Simulation summary

Task: estimate the GGA-PBE result for Mg₃Cd₃Se₅S in P31m.
Answer: density 4.188 g/cm³, mean nearest-neighbour distance 2.579 Å, lattice constant a 7.421 Å, c 6.959 Å, S–neighbour distance averaged over the 4 closest atoms 2.517 Å and Se–neighbour distance averaged over the 4 closest atoms 2.642 Å